Task: estimate the SevenNet-0 (machine-learned potential) result for IrCu3 (space group R-3m).
Answer: bulk modulus B0 169 GPa

Task: estimate the LDA result for Pt8Al2Te (space group P4/mmm) (on the lattice of Pt8In2Te).
Answer: DOS within ~0.4 eV of EF 0.488 states/eV per atom

Q: What does PBEsol give for ZrSi3C4 (space group P3m1)?
A: The crystallographic density Dx is 3.958 g/cm³, the avg. NN distance rNN is 1.924 Å, the a is 3.190 Å, the unit-cell edge length c is 10.64 Å and the Zr-site bond length averaged over the 4 nearest neighbours is 2.120 Å.

Q: What does SevenNet-0 (machine-learned potential) give for TiNi3 (space group Pm-3m) (on the lattice of FeNi3)?
A: The lowest Γ-point phonon frequency excluding acoustic modes (imaginary reported as negative) is 187.7 cm-1.

Task: estimate the PBEsol result for Sn2Si2CGe3 (space group Amm2) (+0.5% uniaxial strain along [010]).
Answer: atomic volume 21.3 Å³/atom

Q: What does r2SCAN give for Rb6NiO4 (space group P63mc)?
A: The computed Eg sampled on the k-grid (possibly larger than the full-zone gap, set to 0 when less than 0.1 eV) is 0.44 eV.

Q: What does SevenNet-0 (machine-learned potential) give for GaAlP2 (space group P-4m2) (-0.8% uniaxial strain along [100])?
A: The atomic volume is 20.8 Å³/atom.

Q: What does PBEsol give for KLaZr2O6 (space group Amm2)?
A: The a is 8.288 Å, the unit-cell parameter b is 5.778 Å, the unit-cell edge length c is 5.818 Å, the crystallographic density Dx is 5.441 g/cm³ and the avg. NN distance rNN is 2.177 Å.

Q: What does PBEsol give for Bi3Sb (space group R3m) (+1% biaxial strain in the (0001) plane) (remark: without LO-TO splitting)?
A: The highest Γ-point phonon frequency is 126 cm-1.

Task: estimate the PBE+D3 result for ordered SnS0.5Se1.5 (space group P-3m1) (P-3m1 order with 12% unlike pairs) (remark: doubtful: it includes the strain energy of another functional's geometry).
Answer: ΔE vs. P3m1 order 1.039 meV/atom

Task: estimate the GW (G₀W₀@PBE) result for PbTiO3 (lead titanate) (space group P4mm) (+3.6% biaxial strain in the (001) plane, other dimensions held).
Answer: computed energy band gap 3.16 eV

Q: What does PBE+D3(BJ) give for Pt2Te3 (space group R-3m) (+2.4% uniaxial strain along [0001])?
A: The DOS within ~0.2 eV of EF is 0.283 states/eV per atom, the strain energy Es is 2.557 meV/atom and the uniaxial stress (+ tensile, − compressive) is 1.388 GPa.

Task: estimate the PW91 result for Ca2NH (calcium nitride hydride) (space group P-3m1) (+3% shear strain between [11-20] and [1-100]) (remark: without LO-TO splitting).
Answer: highest Γ-point phonon frequency 752 cm-1

Q: What does HSE06 give for ScGaAl2O6 (space group R3)?
A: The computed direct gap Eg,dir is 6.545 eV.

Task: estimate the r2SCAN0 result for TiSi3C4 (space group P3m1).
Answer: computed direct gap Eg,dir 3.192 eV

Task: estimate the LDA result for ScAlO3 (scandium aluminate) (space group C2/m) (remark: doubtful).
Answer: hole effective mass (harmonic mean over directions) 2.239 m₀

Q: What does rev-vdW-DF2 give for MnBiTe3 (space group C2/m) (+4.5% shear strain between [001] and [010])?
A: The avg. NN distance rNN is 2.756 Å, the smallest first-neighbour distance of bismuth is 3.062 Å and the longest Bi–neighbour distance in the first coordination sphere is 3.106 Å.

Task: estimate the LDA result for 1T'-molybdenum ditelluride (+1% biaxial strain in the (001) plane).
Answer: DOS within ~0.4 eV of EF 0.362 states/eV per atom, strain energy Es 2.307 meV/atom and mean in-plane stress σ∥ (positive = tensile) 1.440 GPa

Task: estimate the SevenNet-l3i5+D3(BJ) (machine-learned potential) result for GdOBr (space group P4/nmm) (-2% biaxial strain in the (001) plane).
Answer: atomic volume 20.4 Å³/atom

Q: What does LDA give for rock salt lanthanum monosulfide?
A: The a is 5.769 Å, the crystallographic density Dx is 5.913 g/cm³ and the avg. NN distance rNN is 2.885 Å.
In experiments on it, a = 5.855 Å and the density is 5.75 g/cm³ (cubic).

Task: estimate the PW91 result for a sheet of Bi2Te3 (bismuth telluride).
Answer: computed energy band gap 0.99 eV

Q: What does PBE give for TaNbVN3 (space group P-6) (-4.5% biaxial strain in the (0001) plane) (remark: doubtful: the k-mesh, or the interpolation on it, may be too coarse)?
A: The DOS within ~0.2 eV of EF is 0.196 states/eV per atom.

Q: What does PBEsol give for In3Ga2AlSb6 (space group Cm) (-0.75% biaxial strain in the (001) plane)?
A: The computed energy band gap is 0.00 eV.

Task: estimate the LDA result for scheelite hafnium germanate.
Answer: computed direct gap Eg,dir 3.951 eV